DFT results

1. ordered Mg₀.₂₅Zn₀.₇₅Te (space group P3m1): vdW-DF-cx formation enthalpy -0.4 eV atom⁻¹
2. IrRbCsCl₄Br₂ (space group I4̄m2): MS-PBEl (remark: doubtful: it includes the strain energy of another functional's geometry) formation enthalpy -1.1 eV atom⁻¹
3. AgY₂Mg (space group Amm2): OFR2 formation enthalpy -0.1 eV atom⁻¹
4. Pb₃Rh₄HfLa₂ (space group P4̄m2): DFT (PBEsol) formation enthalpy -0.5 eV atom⁻¹
5. Ti6In2O (space group Fm-3m): vdW-DF-cx (remark: doubtful: it includes the strain energy of another functional's geometry) formation enthalpy -0.8 eV atom⁻¹
6. MnNaO₂ (space group P2/c): r2SCAN meta-GGA (remark: doubtful: it includes the strain energy of another functional's geometry) formation enthalpy -2.1 eV atom⁻¹
7. Na₅H₄F (space group R3̄m): AM05 (remark: doubtful: it includes the strain energy of another functional's geometry) formation enthalpy -0.6 eV atom⁻¹
8. HfNF (space group R3̄m): r2SCAN meta-GGA formation enthalpy -2.8 eV atom⁻¹
9. BiCaO₂Br (space group C2/m): MACE-MPA-0 (machine-learned potential) formation enthalpy -2.0 eV atom⁻¹
10. ordered Zn₀.₅Cd₀.₂₅Hg₀.₂₅Se (space group I4̄2m): PET-OMAD-S (machine-learned potential) formation enthalpy -0.5 eV atom⁻¹
11. In₃AlMo₂Sc (space group Cmmm), Cmmm ordered phase, 25% dissimilar pairs: r2SCAN+D3(BJ) (remark: doubtful: it includes the strain energy of another functional's geometry) formation enthalpy -0.1 eV atom⁻¹
12. ordered Zn₀.₈Hg₀.₂S₀.₄Te₀.₆ (space group Cm): MACE-MPA-0 (machine-learned potential) formation enthalpy -0.5 eV atom⁻¹
13. Ga₂NbHf₂ (space group P4/mbm): optB88-vdW (remark: doubtful: it includes the strain energy of another functional's geometry) formation enthalpy -0.4 eV atom⁻¹
14. AlSc4N5 (space group R-3m): PET-OMat-S (machine-learned potential) formation enthalpy -1.8 eV atom⁻¹
15. Ti₂CSb (space group P6₃/mmc): HSE06 hybrid DFT formation enthalpy -0.8 eV atom⁻¹
16. Sn₂CdPbSe₄ (space group Imma): DFT (PBEsol) formation enthalpy -0.5 eV atom⁻¹